Simulation summary

Task: estimate the HSEsol result for MoTiGe2Si2 (space group C2).
Answer: volume 14.1 Å³/atom

Q: What does rSCAN give for SnPdF6 (space group R-3) (under biaxial strain of +1.5% in the (0001) plane, other dimensions fixed)?
A: The electronic DOS in a window of about ±0.2 eV centered on the Fermi energy is 0.850 states/eV per atom.

Task: estimate the r2SCAN meta-GGA result for IrSrCsH6 (space group F-43m).
Answer: CBM effective mass 0.89 mₑ

Task: estimate the DFT (PBEsol) result for HgHf2I2Br2 (space group C2/m).
Answer: volume 30.7 Å³/atom